Q: What does LAK on r2SCAN geometries give for an In atom (neighbours O at 2.03, 2.03, 2.04 and 2.09 Å; nearest metal Zn at 2.91 Å; 4.6 Å from the defect) at an O vacancy (charge +1; the missing O was bonded to 2 Ga and 1 Zn; nearest metals Ga at 1.9 Å, Ga at 1.9 Å, Zn at 2.8 Å, Ga at 3.2 Å and Ga at 3.3 Å) in a-InGaZnO (In:Ga:Zn = 1:3:2) (remark: not checked against measurements; a learned potential made the glass; the isotropic part lacks core polarization; this form is never the stable one in HSE06)?
A: The ¹¹⁵In isotropic hyperfine coupling constant is 38.0 MHz, the ¹¹⁵In HFCC (smallest-magnitude principal component) is 33.4 MHz, the principal hyperfine parameter A$_{ii}$ of ¹¹⁵In (second largest in magnitude) is 33.6 MHz and the largest-magnitude principal value of the ¹¹⁵In hyperfine tensor is 47.1 MHz.

Task: estimate the HISS result for interstitial H near the interface of a-SiO$_{2}$ on a-InGaZnO$_{4}$ (interface model 2) (0.4 Å inside a-SiO$_{2}$ from interface 2, coordinated by 1 O (q = +1) or 1 Zn (q = -1)) (remark: one site in one model; the H stays a proton, with its electrons on the stack's own atoms; its depth differs with its charge; the same calculation in HSE06 missed its lab check).
Answer: effective correlation energy U_eff at charge state 0 -2.99 eV

Task: estimate the DFT-PBEsol result for wurtzite AlN alloyed with Y at 16.7% of the cation sites ((0001) film, equibiaxial strain -1%, one SQS realization, cell contents Al$_{40}$Y$_{8}$N$_{48}$) (remark: not checked against measurements).
Answer: open-circuit LA velocity along c, v$_{L}$^D 9.10 km/s

Task: estimate the r2SCAN ΔSCF on r2SCAN+rVV10 geometries result for an Al atom (bonded to 2 C and Cl, and to O of the surface) of intact adsorbed AlMe2Cl on O/TiN(111) (1 ML in bulk-continuation N sites, 1/3 of the O present as OH) (coverage 1.08 × 10¹⁴ cm⁻²) (remark: not checked against measurements; an idealized termination).
Answer: ΔE$_{B}$(Al 2p3/2) relative to Al bound to 2 C and Cl in gaseous Me2AlCl, after adding the work function Φ of the adsorbate-free surface -3.37 eV, initial-state part of the Al 2p3/2 shift (relative to Al bonded to 2 C and Cl in gaseous AlMe2Cl, after adding the adsorbate-free surface's work function) -1.59 eV and final-state (screening) part of the Al 2p3/2 shift (relative to Al bonded to 2 C and Cl in gaseous AlMe2Cl, after adding the adsorbate-free surface's work function) -1.78 eV

Q: What does r2SCAN-D4//ωB97X-D3(BJ) give for the reaction GaH$_{3}$(OH$_{2}$)(g) → GaH$_{2}$(OH$_{2}$)(g) + H(g) (remark: not checked against measurements)?
A: The energy required to break the bond at T = 0 K is 3.40 eV.

Q: What does ωB97X-D3(BJ) give for gaseous RuI⁻ (quintet, anion of: ruthenium monoiodide)?
A: The internuclear separation R(Ru–I) is 2.678 Å.

Task: estimate the harmonic transition-state theory on RPBE//rev-vdW-DF2 result for the reaction RuO(Cp)* → Ru(Cp)* + O* on Ru(0001).
Answer: log10 k$_{f}$(200 °C) in s⁻¹ 11.3, log10 k$_{f}$(300 °C) in s⁻¹ 11.5, log10 k$_{f}$(400 °C) in s⁻¹ 11.7 and log10(k$_{rev}$/s⁻¹) at 300 °C, per site at unit coverages 5.4

Q: What does DFT-r2SCAN give for a freestanding 2.32-nm-thick (100)-oriented thin film of Cu in Fm-3m (d = 13 ML, current parallel to [001], T = 300 K) (remark: not checked against measurements)?
A: The ballistic Landauer conductance per unit width at μ − E$_{F}$ = -0.2 eV is 30.7 G₀/nm, the ballistic Landauer conductance per unit width at μ − E$_{F}$ = -0.1 eV is 31.2 G₀/nm, the ballistic Landauer conductance per unit width at μ − E$_{F}$ = +0.1 eV is 31.9 G₀/nm and the ballistic Landauer conductance per unit width at μ − E$_{F}$ = +0.2 eV is 32.4 G₀/nm.